DFT results

- Pt2Si3Y3 (Cmcm), Al replacing Si (Al_Si) (9-fold site), 1 out of 18: DFT (PBEsol) density of states within about 0.4 eV of the Fermi level 0.448 states/eV per atom
- Cu6In6La (C2/m), Ni replacing Cu (Ni_Cu) (site 1 of 2), 1 out of 12: DFT (r2SCAN) lattice constant a 10.68 Å, lattice constant b 9.345 Å, lattice constant c 5.397 Å, mean distance from the doped site to its 10 nearest neighbours 2.754 Å, change in volume per atom -0.559 %
- InSe3Y (R3m), I replacing Se (I_Se) (next to 1 In), 1 out of 21: rVV10 substitution energy 0.10 eV
- Al2AsGa4P5 (P1): DFT (r2SCAN) volume 20.7 Å³ per atom
- B2Fe5Hf (Immm): DFT (r2SCAN) density of states within about 0.4 eV of the Fermi level 0.383 states/eV per atom, spin polarisation near the Fermi level -2.70 %, largest spin moment on one atom 2.446 μB
- BiSiTe3, free-standing 2D crystal: DFT (PBEsol) electron affinity 3.91 eV
- (110)-oriented CoFe4Ga surface (P4/mmm), film thickness 8.1 Å: DFT (r2SCAN) surface energy 1.99 J/m²
- CaPtGa5 (P4/mmm), Al substituting for Ga (12-fold site), 1 in 20: r²SCAN+SOC density of states within about 0.4 eV of the Fermi level 0.280 states/eV per atom